First-principles data

With revPBE0+SOC, we obtain for monoclinic InGa3TeSeS2 (Cm, monoclinic) (remark: doubtful: it includes the strain energy of another functional's geometry) an alloy formation enthalpy from the Cm parent compounds Ga4TeSeS2 and In4TeSeS2 of 19.73 meV atom⁻¹.